First-principles data

DFT (r2SCAN) predicts that the (101̄3) facet of LaSeF (No. 194) has a surface energy of 0.8 J/m². DFT (r2SCAN) gives the (202̄5) facet of Al₂Ti₃ (No. 166) a surface energy of 2.0 J/m². r2SCAN+rVV10 predicts that the (211) facet of Ag₂CaO₄ (No. 88) (remark: may be polar) has a surface energy of 1.4 J/m². DFT (r2SCAN) gives the (213) facet of In₂Hg₂Sr (No. 139) a surface energy of 0.6 J/m².